Simulation summary

compound & system & functional & remark & result \\
\hline
the product complex of the gas-phase ligand exchange Cu(P(CH3)3)(acac) + AlCl3 → Cu(P(CH3)3)Cl + Al(acac)Cl2 & singlet; acac: acetylacetonate & ωB97X-D3(BJ) & - & entropy at 298 K and 1 bar relative to the separated reactants -188.6 J/(mol K); total Hirshfeld charge on the first reactant's atoms 0.45 e \\
elementary step IrF₆* → IrF₅* + F* on IrAl(110) (Al/Ir termination, C₂H₅ precoverage 3.9 nm⁻²) & 1.02 nm² cell & r2SCAN+rVV10//rev-vdW-DF2 & the same calculation in rev-vdW-DF2 missed its lab check on clean surfaces' barriers & activation barrier from the adsorbed reactant 0.02 eV; energy of the transition state relative to the gas-phase reactant -5.33 eV \\
an In dangling bond (backed by two P and one O) near the interface of Al2O3 on In-terminated InP(001) & 0.5 Å into the InP from interface 1, the upper cation-terminated (001) face of InP against Al2O3, total charge 0, reaction: In• + HCl → In-Cl + H & HSE06 + transition-state theory with a kT/h prefactor & one path at one site in one model; the released atom ends up bonded, not free; a higher saddle may be missing; not checked against measurements & log10 of the zero-point-corrected forward rate per second (at 125 °C) 5.3; log10 of the zero-point-corrected forward rate per second (at 400 °C) 8.7 \\
interstitial O near the interface of SiO2 on the polar faces of 4H-SiC & 3.9 Å into the amorphous SiO2 from interface 2, the C face, (000-1), of 4H-SiC against SiO2, bonded to 2 Si at charge 0, bonded to 2 Si at charge -2 & TASK & one site in one model; one charge is only metastable; includes a wider rearrangement of the stack; its rebonding leaves an atom further out short of a bond; the defect moves or rebonds away from this site; not converged with the cell's size; its depth differs with its charge; the same calculation in HSE06 missed its lab check & transition level above valence band of 4H-SiC (-1/-2) -0.44 eV \\
solid Mn2(C4H14NSi2)4 (C4H14NSi2 has SMILES C[SiH](C)[N-][SiH](C)C) & molecular crystal, space group P-1, 1 formula unit per primitive cell & PBE0-D4//rev-vdW-DF2 & the same calculation in rev-vdW-DF2 missed its lab check on differences between like compounds; melting and decomposition are ignored; this method overstates metal-organics' vapor pressures, on average over tenfold; the crystal's bond lengths may be wrong, to judge by measurements; a very soft mode may overstate the entropy and pressure & log10 of the vapor pressure in Pa (25 °C) -5.6; log10 of the vapor pressure in Pa (150 °C) 2.0; log10 of the vapor pressure in Pa (200 °C) 3.9; log10 of the vapor pressure in Pa (250 °C) 5.5; sublimation temperature at a vapor pressure of 1 Torr 425 K \\
decomposition of SiFN(CH₃)₂* into SiN(CH₃)₂* and F* over Si/Ti-terminated TiSi₂(131) in the C54 phase (lattice constants ordered a < b < c) & - & RPBE//rev-vdW-DF2 & not checked against measurements & reaction energy (each species adsorbed separately) -0.63 eV \\
solution-phase reaction H₂O + SiF₃(SiH₂OH) → SiH₃(OH) + SiF₃(OH) (solvent: water) & undissociated molecules at 1 mol/L in pure water, no explicit solvent & ωB97M-V/C-PCM//B3LYP-D4 & checked against only a few measurements & Gibbs energy of reaction at 25 °C -134.2 kJ/mol \\
SiH₄* → SiH₃* + H* over Si-terminated TaSi₂(101̄2) in the presence of 7.9 CH₃ per nm² & 1.53 nm² cell & optB88-vdW//rev-vdW-DF2 & the same calculation in rev-vdW-DF2 missed its lab check on clean surfaces' barriers; the layer has a lower arrangement that the search missed; the surface itself rearranges; the layer rearranges into a higher form than its reference, and a lower one may exist; any barrier to entering the layer is left out & energy of the transition state relative to the gas-phase reactant -0.46 eV \\